First-principles data

r²SCAN gives an O atom (bonded to 1 In and 2 Ga; 2.81 Å from the defect) at interstitial H (charge -1; as H on metal; nearest metals Ga at 1.5 Å, Ga at 2.5 Å, Zn at 2.8 Å, Ga at 3.3 Å and Ga at 3.4 Å) in low-density amorphous InGaZnO4 (5.53 g/cm³) (remark: such values missed their lab check; a learned potential made the glass; usually not the lowest form at this charge; includes a lasting rearrangement of the glass) a ¹⁷O C_Q of 5.01 MHz and an EFG tensor asymmetry of 0.19.